When a Cl atom (bonded to 3 Rh of the surface) of the adsorbed product of the step MoO2Cl2 → MoO2Cl* + Cl* on bare Rh(111) (coverage 1.01 per nm²) is calculated with r²SCAN+rVV10 (remark: the product may have lower forms), the shortest Cl–Rh_surf bond distance is 2.39 Å, the longest Cl–Rh bond length to the surface is 2.45 Å and the Δz above the uppermost heavy atom of the adsorbate-free surface is 1.9 Å.